A sheet of Ga2TeSe (space group Pnma) (2 layers) was studied in LDA, where its mh* (harmonic average over directions) equals 1.671 mₑ.